First-principles data

Crystal & Symmetry & Case & Functional & Result & measured \\
\hline
Cd$_{3}$S$_{2}$Te & Cmc2$_{1}$ & under uniaxial strain of +2.4% in the [100] direction & r2SCAN & lattice constant a 13.28 angstrom; cell length b 7.368 angstrom; c-axis lattice parameter 7.001 angstrom; ρ 5.129 g/cm^3; mean nearest-neighbour distance 2.607 angstrom; distance from tellurium to the closest atom in its first coordination shell 2.832 angstrom & - \\
O$_{6}$Pb$_{2}$RuTi & I4/m & under uniaxial strain of +0.8% in the [001] direction & r2SCAN & lattice constant a 5.547 angstrom; c-axis lattice parameter 7.977 angstrom; ρ 8.920 g/cm^3; mean nearest-neighbour distance 2.109 angstrom; distance from oxygen to the closest atom in its first coordination shell 1.962 angstrom; first-shell O bond distance (max.) 2.000 angstrom & - \\
FeNi & C2/m & under uniaxial strain of -1.6% in the [001] direction & PBE & lattice constant a 8.366 angstrom; cell length b 2.536 angstrom; c-axis lattice parameter 4.322 angstrom; ρ 8.437 g/cm^3; mean nearest-neighbour distance 2.467 angstrom; distance from nickel to the closest atom in its first coordination shell 2.467 angstrom & unstrained FeNi (tetrataenite, P4/mmm): density = 8.275 g/cm³ (calculated from cell) \\
AlGaNP & Pmm2 & - & PBE & lattice constant a 3.510 angstrom; cell length b 3.573 angstrom; c-axis lattice parameter 4.948 angstrom; ρ 3.792 g/cm^3; mean nearest-neighbour distance 2.084 angstrom & - \\
21R-CSi & - & under uniaxial strain of +0.75% in the [0001] direction & PBE & lattice constant a 3.093 angstrom; c-axis lattice parameter 53.54 angstrom; ρ 3.152 g/cm^3; mean nearest-neighbour distance 1.897 angstrom; distance from carbon to the closest atom in its first coordination shell 1.896 angstrom; first-shell C bond distance (max.) 1.914 angstrom & unstrained CSi (21R, R3m): a = 3.079, c = 52.88 Å; unstrained CSi (mixed 4H and 6H, P63mc): density = 3.21 g/cm³ (ceramic, sintered with 1.5 wt% C added, about 0.6 wt% O in powder) \\
Mo₃ReS₈ & P6̄m2 & - & PBE+D3(BJ) & lattice constant a 3.145 angstrom; c-axis lattice parameter 23.97 angstrom; ρ 5.907 g/cm^3; mean nearest-neighbour distance 2.398 angstrom; distance from rhenium to the closest atom in its first coordination shell 2.395 angstrom; first-shell Re bond distance (max.) 2.395 angstrom & - \\
Janus SSeSn & - & +1.6% isotropic strain within the (0001) plane & PBE+D3(BJ) & lattice constant a 3.814 angstrom; c-axis lattice parameter 5.807 angstrom; ρ 5.216 g/cm^3; mean nearest-neighbour distance 2.660 angstrom; distance from selenium to the closest atom in its first coordination shell 2.715 angstrom; first-shell Se bond distance (max.) 2.715 angstrom & - \\
CrW$_{4}$ & R$\bar{3}$m & - & PBE & lattice constant a 4.428 angstrom; c-axis lattice parameter 13.54 angstrom; ρ 17.07 g/cm^3; mean nearest-neighbour distance 2.697 angstrom; distance from chromium to the closest atom in its first coordination shell 2.700 angstrom; first-shell Cr bond distance (max.) 2.705 angstrom & - \\
wurtzite ZnS & P63mc & - & PBE & lattice constant a 3.846 angstrom; c-axis lattice parameter 6.308 angstrom; ρ 4.004 g/cm^3; mean nearest-neighbour distance 2.357 angstrom; distance from sulfur to the closest atom in its first coordination shell 2.357 angstrom; first-shell S bond distance (max.) 2.362 angstrom & a = 3.81, c = 6.26 Å (wurtzite), density = 4.09 g/cm³ (wurtzite 2H, X-ray density) \\
Cr$_{3}$Fe$_{2}$O$_{14}$Sr$_{5}$ & P$\bar{3}$m1 & - & PBE+U & lattice constant a 5.676 angstrom; c-axis lattice parameter 11.76 angstrom & - \\
CoCu & P$\bar{6}$m2 & under uniaxial strain of +0.8% in the [11$\bar{2}$0] direction & PBEsol & lattice constant a 2.455 angstrom; c-axis lattice parameter 4.157 angstrom; ρ 9.319 g/cm^3; mean nearest-neighbour distance 2.455 angstrom; distance from cobalt to the closest atom in its first coordination shell 2.455 angstrom; first-shell Co bond distance (max.) 2.523 angstrom & - \\
In2Ga2AlP5 & Cm & +2% biaxial strain in the (010) plane & PBEsol & lattice constant a 13.44 angstrom; cell length b 3.920 angstrom; c-axis lattice parameter 9.920 angstrom; ρ 4.022 g/cm^3; mean nearest-neighbour distance 2.417 angstrom; distance from phosphorus to the closest atom in its first coordination shell 2.372 angstrom & - \\
Hf$_{3}$S$_{5}$Te & - & sheet & PBE & lattice constant a 6.412 angstrom; mean nearest-neighbour distance 2.593 angstrom; separation of the outermost nuclei along the surface normal 3.328 angstrom; distance from sulfur to the closest atom in its first coordination shell 2.552 angstrom; first-shell S bond distance (max.) 2.558 angstrom & - \\
Li2GeWSe6 & R3 & - & PBEsol & lattice constant a 6.489 angstrom; c-axis lattice parameter 17.98 angstrom; ρ 5.654 g/cm^3; mean nearest-neighbour distance 2.464 angstrom & - \\
Fe$_{3}$Ni$_{8}$Pt & Pmmm & -3% isotropic strain within the (100) plane & PBEsol & lattice constant a 3.660 angstrom; cell length b 3.436 angstrom; c-axis lattice parameter 10.27 angstrom; ρ 10.71 g/cm^3; mean nearest-neighbour distance 2.405 angstrom; distance from nickel to the closest atom in its first coordination shell 2.377 angstrom & - \\
antiperovskite BPbSc$_{3}$ & - & - & PBEsol & lattice constant a 4.626 angstrom; ρ 5.920 g/cm^3; mean nearest-neighbour distance 2.504 angstrom & a = 4.622 Å (antiperovskite) \\
AlBGaN$_{3}$ & P3m1 & - & PBE & lattice constant a 2.993 angstrom; c-axis lattice parameter 14.67 angstrom; ρ 4.365 g/cm^3; mean nearest-neighbour distance 1.742 angstrom; distance from boron to the closest atom in its first coordination shell 1.515 angstrom; first-shell B bond distance (max.) 1.517 angstrom & - \\
Co$_{3}$Ni$_{5}$Si$_{8}$ & Pm & under uniaxial strain of -2% in the [001] direction & PBE & lattice constant a 5.176 angstrom; cell length b 3.267 angstrom; c-axis lattice parameter 11.36 angstrom; ρ 6.008 g/cm^3; mean nearest-neighbour distance 2.277 angstrom; distance from cobalt to the closest atom in its first coordination shell 2.251 angstrom & - \\
Fe2PtNi5 & Pmmm & -2.4% biaxial strain in the (100) plane & PBEsol & lattice constant a 3.662 angstrom; cell length b 3.482 angstrom; c-axis lattice parameter 6.921 angstrom; ρ 11.29 g/cm^3; mean nearest-neighbour distance 2.429 angstrom; distance from iron to the closest atom in its first coordination shell 2.390 angstrom & - \\
hexagonal FeSe & P6$_{3}$/mmc & - & PBE & lattice constant a 3.835 angstrom; c-axis lattice parameter 5.026 angstrom; ρ 6.995 g/cm^3; mean nearest-neighbour distance 2.529 angstrom & a = 3.637, c = 5.958 Å (NiAs type), density = 6.7 g/cm³ (hexagonal, 298 K) \\
ordered Sn$_{0.5}$Si$_{0.5}$O$_{2}$ & Pc & - & r2SCAN & lattice constant a 5.520 angstrom; cell length b 8.013 angstrom; c-axis lattice parameter 4.254 angstrom; ρ 3.721 g/cm^3; mean nearest-neighbour distance 1.731 angstrom; conventional unit cell angle β 90.93 deg & - \\
SSeW & - & sheet & PBEsol & lattice constant a 3.207 angstrom; mean nearest-neighbour distance 2.443 angstrom; separation of the outermost nuclei along the surface normal 3.243 angstrom; distance from tungsten to the closest atom in its first coordination shell 2.405 angstrom; first-shell W bond distance (max.) 2.519 angstrom & - \\
Ge$_{2}$O$_{8}$SiSn & P$\bar{1}$ & - & PBEsol & lattice constant a 4.474 angstrom; cell length b 5.302 angstrom; c-axis lattice parameter 5.303 angstrom; ρ 6.023 g/cm^3; mean nearest-neighbour distance 1.844 angstrom; distance from oxygen to the closest atom in its first coordination shell 1.786 angstrom & - \\
Sb$_{2}$Se$_{3}$ & - & sheet & PBEsol & lattice constant a 3.971 angstrom; cell length b 9.952 angstrom; mean nearest-neighbour distance 2.692 angstrom; separation of the outermost nuclei along the surface normal 6.021 angstrom; distance from antimony to the closest atom in its first coordination shell 2.618 angstrom; first-shell Sb bond distance (max.) 2.986 angstrom & - \\